First-principles data

At the transition-state theory on rev-vdW-DF2//r²SCAN+rVV10 (no better than guessing on published processes) level, the initial uptake of HfCl4 after the inhibitor iodoethane (100 Pa; a layer with a one-molecule gap in each cell wherever it stays) on clean W(110) vs. amorphous SiO2 with 4.1 OH/nm² (gas-phase precursor at a pressure of 10 Pa) (remark: this method missed its lab check on sticking probabilities; first steps on ideal surfaces, not a film's selectivity; one patch of a glass that a learned potential made; the slab has a lower form; this approach missed its lab check on selectivity; uptake on W(110) may be too high) shows a log10[uptake rate on W(110) / uptake rate on SiO2] at 150 °C of 0.1 and a log10[uptake rate on W(110) / uptake rate on SiO2] at 250 °C of 0.2.